Simulation summary

* ZnCdSn2P3As in P1, +2% biaxial strain in the (001) plane: DD-r2SCANH theoretical band gap E_g 0.99 eV
* rocksalt quicklime in Fm-3m, #225, -3% uniaxial strain parallel to [110]: HSE theoretical band gap E_g 5.15 eV; vs measured: unstrained CaO (Fm-3m): band gap = 7.0 eV
* tetragonal Li3NbO4 (lithium orthoniobate) in I4/mmm, #139, (110)-plane biaxial strain: -0.75%: GGA-PBEsol theoretical band gap E_g 1.16 eV
* tetragonal ordered AlP0.4Sb0.6 in I-4m2, #119: r²SCAN theoretical band gap E_g 1.04 eV
* Sc3VO4Cl4 in Fmm2: r2SCAN0 theoretical band gap E_g 4.67 eV
* rhombohedral Sn2Ge5Pb in R3m, #160: HSE theoretical band gap E_g 0.00 eV
* χ-WCo3, -2% uniaxial strain parallel to [0001]: HSE theoretical band gap E_g 0.00 eV
* tetragonal RuCu7 in P4/mmm, #123: r²SCAN theoretical band gap E_g 0.00 eV
* monoclinic Y3GeSe2 in C2/m, #12: r2SCAN+SOC theoretical band gap E_g 0.00 eV
* rhombohedral MgCd4Se2Te3 in R3m, #160: r²SCAN theoretical band gap E_g 0.83 eV
* Cu2TlAlS4 in I-4: GGA-PBEsol (remark: doubtful: the gap is so narrow that the bands may be crossed or inverted) theoretical band gap E_g 0.10 eV
* cubic Ba4Zr3PbO12 in Im-3m, #229, -1.6% uniaxial strain parallel to [111]: GGA-PBEsol theoretical band gap E_g 2.43 eV
* GaAl3As2PSb in Pm: M11 theoretical band gap E_g 4.99 eV
* BeHgCdTe3 in Imm2, on the lattice of BeHgZnTe3: GAM theoretical band gap E_g 0.62 eV
* tetragonal LaTeBr in P4/nmm, #129: LC-ωPBE theoretical band gap E_g 5.59 eV
* orthorhombic LuOF (lutetium oxyfluoride) in Pnma, #62: B1WC theoretical band gap E_g 6.77 eV